Simulation summary

Crystal  System  Functional  Remark  +1/0 trap level above the valence band edge of 4H-SiC [eV]
one Si atom replacing C in the vicinity of the SiO2/4H-SiC(11-20) interface  3.8 Å into the 4H-SiC from interface 1, at a site bonded to 4 Si  HISS  one site in one model; the same calculation in HSE06 missed its lab check  0.45